Simulation summary

auricupride (AuCu3), (111)-oriented surface, slab thickness = 8.6 Å; DFT (LDA); DOS within ~0.2 eV of EF 0.256 states/eV per atom
AuAlGa (No. 216), (110)-oriented surface, slab thickness = 6.4 Å; r2SCAN+D3(BJ); DOS within ~0.2 eV of EF 0.362 states/eV per atom
Sc2Pt3Si2 (Pbam), (010) surface, 4.3 Å film; DFT-r2SCAN; DOS within ~0.2 eV of EF 0.591 states/eV per atom
η-TiNi3 (No. 194), (0001)-oriented surface, slab thickness = 18.5 Å; DFT-r2SCAN (remark: doubtful); DOS within ~0.2 eV of EF 0.265 states/eV per atom
PdZnAl (No. 216), (110)-oriented surface, slab thickness = 8.3 Å; DFT-PBE; DOS within ~0.2 eV of EF 0.383 states/eV per atom
selenium monosulfide (No. 123), (001)-oriented surface, slab thickness = 11.0 Å; DFT (LDA); DOS within ~0.2 eV of EF 0.435 states/eV per atom
TiAg (No. 129), (100)-oriented surface, slab thickness = 5.7 Å; optB86b-vdW; DOS within ~0.2 eV of EF 1.098 states/eV per atom
CaCo2As2, (101) thin film, around 11 Å in thickness, indices relative to the ordered structure's axes, outermost As exchanged for P; DFT-PBEsol; DOS within ~0.2 eV of EF 0.676 states/eV per atom; spin polarization near EF 5.34 %; largest atomic spin magnetic moment 0.221 Bohr magnetons